Calculated properties

a-InGaZnO (In:Ga:Zn = 1:3:2), O atom (bonded to 2 Ga and 1 Zn; to 2 Ga and 2 Zn without the defect; 2.54 Å from the defect) at interstitial H (charge -1; as H on metal; nearest metals Ga at 1.6 Å, Ga at 2.4 Å, Zn at 2.4 Å, Ga at 2.8 Å and Zn at 2.9 Å) by HSE06 on r2SCAN geometries (remark: such values missed their lab check; a learned potential made the glass; usually not the lowest form at this charge; includes a lasting rearrangement of the glass) → C_Q(¹⁷O) 5.54 MHz